compound & space group & system & theory & remark & result \\
\hline
tungsten & Im-3m, cubic & random substitution of tungsten by titanium, 6.0 per 100 lattice sites & LDA on PBEsol geometries & - & density of states at the Fermi level 0.39 states/(eV atom) \\
ditantalum nitride & P-3m1, trigonal & unsupported (0001) film with a thickness of 1.96 nm, made, 12 atomic layers, both faces Ta-terminated and cut 1.26 Å above the next N layer & PBEsol on rescaled r2SCAN geometries & - & density of states at the Fermi level 0.514 states/(eV atom) \\
Ti36Al24N40 with an amorphous structure & - & melt-quenched & LDA on PBEsol geometries & a learned potential made the glass & density of states at the Fermi level 0.44 states/(eV atom) \\
osmium monosilicide & Pm-3m, cubic & atomic site-swapping disorder, long-range order parameter 0.75, where 1 is ordered and 0 random, begun with parallel moments & LDA on PBEsol geometries & run without spin, though such a defect may be magnetic; the lattice partly rebuilt itself on relaxing; relaxed without spin & density of states at the Fermi level 0.27 states/(eV atom); energy above the perfect crystal 0.222 eV/atom \\
TiSi2 & Fddd & randomly placed Ar atoms on Si sites, 2.9 per 100 lattice sites, or 4% of the Si sites & DFT (PBEsol) & - & density of states at the Fermi level 0.35 states/(eV atom) \\
Mo48N12O40 with an amorphous structure & - & melt-quenched & LDA on PBEsol geometries & a learned potential made the glass & density of states at the Fermi level 0.44 states/(eV atom) \\
zirconium mononitride & Fm-3m, cubic & suspended 1.03 nm diameter [100]-oriented nanowire, 32 atoms per repeat, as Zr16N16 & r2SCAN meta-GGA & - & density of states at the Fermi level 0.511 states/(eV atom) \\
dicobalt silicide & Pnma, orthorhombic & atomic site-swapping disorder, long-range order parameter 0.51, where 1 is ordered and 0 random, begun with parallel moments & LDA on PBEsol geometries & any ferromagnetism of this host is weak, and may not be real; a cell changed shape, which a film might not allow & density of states at the Fermi level 1.0 states/(eV atom); energy above the perfect crystal 0.211 eV/atom \\
ScAl & Pm-3m, cubic & unsupported (111) film with a thickness of 1.07 nm, made, 11 atomic layers, both faces Al-terminated & PBEsol on rescaled r2SCAN geometries & - & density of states at the Fermi level 0.578 states/(eV atom) \\
Ir60Ta15N25 with an amorphous structure & - & melt-quenched & LDA on PBEsol geometries & its elements have begun to separate, so it may depend on the cell's size; a learned potential made the glass & density of states at the Fermi level 0.67 states/(eV atom) \\
hafnium mononitride & Fm-3m, cubic & unsupported (111) film with a thickness of 1.69 nm, made, 13 atomic layers, both faces Hf-terminated & PBEsol + non-self-consistent spin-orbit coupling on rescaled r2SCAN geometries & functionals differ widely on its moments & density of states at the Fermi level 0.490 states/(eV atom) \\
Re & P63/mmc & free-standing 0.45 nm diameter [2-1-10] nanowire, 3 atoms per repeat & PBEsol + non-self-consistent spin-orbit coupling on rescaled r2SCAN geometries & functionals differ widely on its moments & density of states at the Fermi level 1.69 states/(eV atom) \\
Ti48Si12N40 with an amorphous structure & - & melt-quenched & LDA on PBEsol geometries & a learned potential made the glass & density of states at the Fermi level 0.46 states/(eV atom) \\
tantalum metal & Im-3m, cubic & random substitution of tantalum by nickel, 12.0 per 100 lattice sites & DFT (PBEsol) & - & density of states at the Fermi level 1.0 states/(eV atom) \\
zirconium trialuminide & I4/mmm, tetragonal & suspended 0.48 nm diameter [110]-oriented nanowire, D023 structure, 6 atoms per repeat, as Al4Zr2 & RPBE on rescaled r2SCAN geometries & - & density of states at the Fermi level 0.762 states/(eV atom) \\
diplatinum silicide & I4/mmm, tetragonal & unsupported (001) film with a thickness of 0.4 nm, made, 3 atomic layers, both faces Si-terminated & r2SCAN meta-GGA & - & density of states at the Fermi level 0.124 states/(eV atom) \\
niobium disilicide & P6_222, hexagonal & suspended 0.58 nm diameter [10-10]-oriented nanowire, 15 atoms per repeat, as Nb5Si10 & RPBE on rescaled r2SCAN geometries & partly reconstructed from the ideal cut & density of states at the Fermi level 0.512 states/(eV atom) \\
Nb3Al & Pm-3n & randomly placed Al atoms on Nb sites, 6.2 per 100 lattice sites, or 8% of the Nb sites & r2SCAN on PBEsol geometries & - & density of states at the Fermi level 1.0 states/(eV atom) \\
Ti60Al15N25 with an amorphous structure & - & melt-quenched & LDA on PBEsol geometries & a learned potential made the glass & density of states at the Fermi level 0.74 states/(eV atom) \\
copper & Fm-3m, cubic & random substitution of copper by silver, 5.8 per 100 lattice sites & r2SCAN on PBEsol geometries & - & density of states at the Fermi level 0.29 states/(eV atom) \\
OsAl & Pm-3m, cubic & unsupported (100) film with a thickness of 1.95 nm, made, 13 atomic layers, both faces Al-terminated & PBEsol + non-self-consistent spin-orbit coupling on rescaled r2SCAN geometries & - & density of states at the Fermi level 0.560 states/(eV atom) \\
ruthenium metal & P6_3/mmc, hexagonal & random substitution of ruthenium by zinc, 6.2 per 100 lattice sites & LDA on PBEsol geometries & - & density of states at the Fermi level 0.82 states/(eV atom) \\
copper dialuminide & I4/mcm, tetragonal & random substitution of copper by cobalt, 2.9 per 100 lattice sites, or 9% of the Cu sites & DFT (PBEsol) & - & density of states at the Fermi level 0.37 states/(eV atom) \\
scandium monosilicide & Cmcm, orthorhombic & randomly distributed Si vacancies, 6.2 per 100 lattice sites, or 12% of the Si sites, begun with parallel moments & r2SCAN on PBEsol geometries & from only two cells; this functional tends to overestimate metals' moments; relaxed without spin & density of states at the Fermi level 0.55 states/(eV atom) \\
ditungsten nitride & I4_1/amd, tetragonal & unsupported (100) film with a thickness of 0.43 nm, made, 2 atomic layers & r2SCAN meta-GGA & - & density of states at the Fermi level 0.731 states/(eV atom) \\
Ir & Fm-3m & randomly placed Pt atoms on Ir sites, 5.8 per 100 lattice sites & DFT (PBEsol) & - & density of states at the Fermi level 0.90 states/(eV atom) \\
molybdenum & Im-3m, cubic & random substitution of molybdenum by vanadium, 25.0 per 100 lattice sites & DFT (PBEsol) & - & density of states at the Fermi level 0.52 states/(eV atom) \\
titanium monosilicide & Pnma, orthorhombic & unsupported (100) film with a thickness of 2.93 nm, made, 36 atomic layers, both faces Ti-terminated and cut 0.86 Å above the next Si layer & RPBE on rescaled r2SCAN geometries & - & density of states at the Fermi level 0.363 states/(eV atom) \\
titanium & P6_3/mmc, hexagonal & unsupported (10-10) film with a thickness of 1.27 nm, made, 10 atomic layers, both faces Ti-terminated and cut 0.85 Å above the next layer & PBEsol on rescaled r2SCAN geometries & functionals differ widely on its moments & density of states at the Fermi level 1.43 states/(eV atom) \\
Ti45Al30O25 with an amorphous structure & - & melt-quenched & LDA on PBEsol geometries & a learned potential made the glass & density of states at the Fermi level 0.66 states/(eV atom) \\
Ta48Al12N40 with an amorphous structure & - & melt-quenched & LDA on PBEsol geometries & a learned potential made the glass & density of states at the Fermi level 0.38 states/(eV atom) \\